Within DFT (PBEsol), the band of the twist of NH2 bonded to Hf and Si (mixed with the rock of NH2 bonded to Hf and Si; the lower in wavenumber of 2 such; one mode per cell) at the reacting site before the step N-HfCl(NH2)2* + NH3 → N-Hf(NH2)3* + HCl (earlier: HfCl4 binds at N-H and loses Cl as HCl, then NH3 replaces the grafted group's Cl with NH2, releasing HCl (twice)) on β-Si3N4(0001) with 6.0 NH2 and 6.0 NH per nm² (1.5 nm² cell) (remark: not checked against measurements) is found to have an IR band intensity per simulation cell (electric field along the surface normal) of 0.7 km/mol.
The aluminum interstitial in tetragonal MgZnSe2 [No. 115] (alloy with ordered site occupancies) was studied in r2SCAN+rVV10, where its nearest-neighbour distance dNN of Al (neighbour: Se), charge +1 equals 2.56 Å, its nearest-neighbour distance dNN of Al (neighbour: Zn), charge 0 equals 2.37 Å and its nearest-neighbour distance dNN of Al (neighbour: Se), charge -1 equals 2.44 Å.
Within G0W0@ωB97X-D3(BJ)//ωB97X-D3(BJ), gaseous SnH2F (name: fluorodihydridotin) (remark: not checked against measurements) is found to have a binding energy of occupied level 1 counted down from the HOMO, degenerate levels counted once of 9.2 eV, a binding energy of occupied level 2 counted down from the HOMO, degenerate levels counted once of 11.9 eV, a binding energy of occupied level 3 counted down from the HOMO, degenerate levels counted once of 12.4 eV, a binding energy of occupied level 4 counted down from the HOMO, degenerate levels counted once of 13.8 eV, a binding energy of occupied level 5 counted down from the HOMO, degenerate levels counted once of 13.9 eV and a binding energy of occupied level 6 counted down from the HOMO, degenerate levels counted once of 14.2 eV.
the reaction SiCl* + H* → HCl* + Si* on Si-terminated tetragonal WSi2(112) precovered with 14.5 O per nm² (1.24 nm² cell) was studied in rev-vdW-DF2 (remark: this method missed its lab check on clean surfaces' barriers; the layer has a lower arrangement that the search missed; the barrier may be too high, as the path starts above the reactants' lowest state; the surface itself rearranges; the layer rearranges into a higher form than its reference, and a lower one may exist; may include a further rebuilding of the surface; the clean surface was searched harder than the layer), where its ΔΔE_TS (covered − clean, each vs. gas phase) equals 1.72 eV.
An ordered monolayer of the carboxylic acid C13H26O2 (R-COOH → RCOO* + ½ H2, R = dodecyl) on adsorbate-free NiAl(110) (4.33 × 10¹⁴ molecules/cm², 1 per cell) was studied in r2SCAN+rVV10 on rev-vdW-DF2 geometries (remark: not checked against measurements), where its per-molecule reaction energy ΔEr (from the uncoated surface and gaseous reactant, ΔEr < 0 favorable) equals -2.45 eV and its work function of the surface without the monolayer equals 4.90 eV.
Within HSE06 on r2SCAN+rVV10 geometries, (La, F)-codoped ZrO2 in the antipolar Pbca structure (6.25% cation and 3.12% anion substitution, respectively) (fully relaxed, single Zr30La2O62F2 SQS) (remark: not checked against measurements) is found to have a HOMO energy relative to the polar Pca2_1 phase, anion-aligned of -0.02 eV and a conduction-band-minimum shift from the polar Pca21 phase's value, anion-aligned of -0.20 eV.
Within optB88-vdW//rev-vdW-DF2, the dissociation of adsorbed Ni(CH2CHCH2)2 into adsorbed Ni(CH2CHCH2)(CH2CHCH) and H on Ni/Si-terminated NiSi(111) at a preadsorbed Si coverage of 2.6 nm⁻² (supercell area of 1.16 nm²) (remark: the same calculation in rev-vdW-DF2 missed its lab check on clean surfaces' barriers; the barrier may be too low, as DFT didn't follow the whole path) is found to have a reaction barrier measured from the adsorbed reactant of 1.36 eV and an Ea,app (from the gas-phase reactant) of -0.46 eV.
the gas-phase proton-transfer reaction GeH4 + HBr → GeH3Br + H2 was studied in transition-state theory with Eckart tunneling on ωB97M-V//ωB97X-D3(BJ) (remark: this method missed its lab check on rates), where its log10(k∞/cm³ molecule⁻¹ s⁻¹) at 100 °C equals -34.7, its log10(k∞/cm³ molecule⁻¹ s⁻¹) at 200 °C equals -29.8, its log10(k∞/cm³ molecule⁻¹ s⁻¹) at 300 °C equals -26.6 and its log10(k∞/cm³ molecule⁻¹ s⁻¹) at 400 °C equals -24.3.
The band of the C-C stretch of CH bonded to two C and Ru (mixed with the C-C stretch of CH2 bonded to two C; bend of CH bonded to two C and Ru; the higher in wavenumber of 2 such; 2 modes per cell) at the reacting site after the step Ru(EtCp)2 → C14H17Ru* + H* (Ru(EtCp)2 dissociates at a C-H bond of an ethyl's CH3) on bare Ir(111) (1.0 nm² cell) was studied in r2SCAN+rVV10 (remark: such values missed their lab check in r2SCAN+rVV10; the product may have lower forms), where its harmonic wavenumber of the lowest mode in the band equals 1483 cm^-1 and its highest harmonic frequency in the band equals 1495 cm^-1.
S migration by the interstitial mechanism in Al [Fm-3m] (at the highest saddle for diffusion in three dimensions, S next to 6 Al, host Al displaced off the lattice sites) was studied in r2SCAN meta-GGA, where its Bader charge on S equals -2.22 e and its volume of the S atom's Bader basin equals 22.8 Å³.
Within HSE06 hybrid DFT, P on Ge's site next to a vacancy of Ge in diamond-cubic Ge [Fd-3m] (at the measured lattice, charge -2, spin 1/2, about Cs symmetry, nucleus: Ge with 4 Ge at 2.45 to 2.49 Å, 4.33 Å from the atom with the most spin, mean of 2 alike) (remark: probably depends on the cell's size; sensitive to the k-mesh; the isotropic part lacks core polarization) is found to have a ⁷³Ge Fermi contact hyperfine interaction of -9.90 MHz and a b(⁷³Ge) (hyperfine tensor with A∥ = a + 2b) of -2.19 MHz.
Magnesium substituting for boron paired with nitrogen on the boron site in h-boron nitride [No. 194] (using measured cell parameters, net charge +1) was studied in r2SCAN meta-GGA (remark: such values missed their lab check, which had only other elements), where its B 1s binding energy shift from the defect-free crystal in the initial-state approximation, for one atom 2.3 Å from the defect centre (lower value of 2 site types at this distance) equals 0.75 eV, its B 1s BE(defective) − BE(pristine), initial state only, single atom, higher-valued of 2 kinds of site at 2.3 Å from the defect centre equals 1.63 eV, its B 1s binding energy shift from the defect-free crystal in the initial-state approximation, for one atom 3.1 Å from the defect centre (lower value of 2 site types at this distance) equals -0.21 eV, its B 1s BE(defective) − BE(pristine), initial state only, single atom, higher-valued of 2 kinds of site at 3.1 Å from the defect centre equals -0.08 eV, its initial-state chemical shift of the boron 1s binding energy for one atom 3.4 Å from the centre of the defect, referenced to the perfect lattice equals -0.39 eV and its B 1s binding energy shift from the defect-free crystal in the initial-state approximation, for one atom 3.7 Å from the defect centre (lower value of 2 site types at this distance) equals 1.66 eV.